| formula | symmetry | case | theory | remark | result |
|---|---|---|---|---|---|
| YScO3 | R-3 | (10-11) surface, 18.2 Å film | HSE | - | IP 5.54 eV |
| Sr$_{2}$Zn$_{5}$Ge$_{3}$ | Cmm2, #35 | - | HSE | - | electronic density of states near the Fermi level (within about 0.4 eV) 0.214 states/eV per atom |
| Ti$_{3}$Ru$_{2}$Cu(110) surface | P4/mmm, #123 | 8.6 Å thick | GGA-PBEsol | - | workfunction 4.48 eV |
| MgPb3Sn2S6 | P3m1 | - | r²SCAN | doubtful: the cell's symmetry or starting geometry may have kept it from a lower structure | unit cell dimension a 4.089 Å; length of lattice vector c 20.29 Å |
| Sr$_{2}$Ni$_{3}$ | Immm, #71 | - | HSE | - | calculated energy gap 0.00 eV |
| AlIn$_{2}$Se$_{3}$ | P1, #1 | - | r²SCAN+D3(BJ) | - | atomic volume 27.9 Å3/atom |
| GaAlPSb | Pm, #6 | Se dopant on a P site (site 1 of 2), site fraction 1/8 | r²SCAN | - | unit cell dimension a 5.737 Å; lattice parameter b 4.175 Å; length of lattice vector c 8.249 Å; average distance from the impurity site to the 4 nearest atoms 2.585 Å; relative variation of the volume per atom 1.169 % |
| YInAl2N4 | I-4 | neutral O interstitial, 40-atom cell, from the pure elements | r²SCAN | - | E$_{f}$ -0.26 eV |
| LiTl2GaF6 | P-3m1 | neutral Tl vacancy, 30-atom cell | DFT-LDA | - | net spin magnetic moment per cell 0.999 Bohr magnetons; largest atomic spin magnetic moment 0.312 Bohr magnetons |
| Ba$_{3}$Sr$_{5}$Mg | Imm2, #44 | - | TPSS | - | electronic density of states near the Fermi level (within about 0.4 eV) 1.322 states/eV per atom |
| SrAu$_{4}$Sn | F$\bar{4}$3m, #216 | neutral vacancy on the Sn sublattice, 24-site supercell, all Δμ = 0 relative to the elemental phases | MACE-MPA-0 (machine-learned potential) | - | E$_{f}$ 0.30 eV |
| BaTiBi$_{3}$ | P6$_{3}$/mmc, #194 | - | r²SCAN+rVV10 | - | atomic volume 31.3 Å3/atom |
| CdZn$_{5}$S$_{5}$Se | Cm, #8 | - | HISS | - | calculated max. energy gap near E$_{F}$ 2.950 eV; calculated ε(lowest unoccupied) − ε(highest occupied) 2.950 eV |
| Mn2FePd3Ni3 | R32 | - | r²SCAN+rVV10 | not the ground state; doubtful: it includes the strain energy of another functional's geometry | E$_{mix}$ (ref. FePdNi and MnPdNi, both P$\bar{6}$m2) 3.057 meV/atom |
| Au2AgAl | P4/mmm | (110) surface, 8.7 Å film | GGA-PBEsol | - | surface energy σ 1.05 J/m^2 |
| MoPt$_{2}$Si$_{3}$ | Pmc2$_{1}$, #26 | - | DFT-LDA | - | electronic density of states near the Fermi level (within about 0.4 eV) 0.219 states/eV per atom |